| crystal | space group | functional | result |
|---|---|---|---|
| Ag4 Ca3 Sr2 | P2₁/c | r2SCAN | density of electronic states at εF 0.56 per eV per atom |
| Nb1 O8 Ti3 | C2/m | r2SCAN+U | splitting between the top valence band and the next same-spin band 0.09 eV |